ordered CsSn₀.₅Ge₀.₅ (P4̄2c), temperature: 300 by r2SCAN meta-GGA → max. principal κL (300 K, BTE, r2SCAN) 0.27 W/m-K, isotopically pure average lattice thermal conductivity at 300 K (r2SCAN, BTE) 0.25 W/m-K, proportion of heat-carrying phonon scattering due to four-phonon interactions in an r2SCAN BTE calculation at 300 K 8.0 %, phonon mean free path at 50% cumulative lattice thermal conductivity at 300 K (BTE, r2SCAN) 18.7 nm, aa component of the lattice thermal conductivity tensor at 300 K (BTE with r2SCAN force constants) 0.24 W/m-K, r2SCAN lattice thermal conductivity κL in the b direction at 300 K from the phonon Boltzmann equation 0.24 W/m-K
CsMo₃S₃ (P6₃/m) by r2SCAN, for the best-conducting or the mean polarisation → interband onset energy (interband ε₂ = 1, best-conducting or average polarisation) 2.14 eV, lowest plasmon energy for the electric field along the most conductive direction or averaged over directions 0.84 eV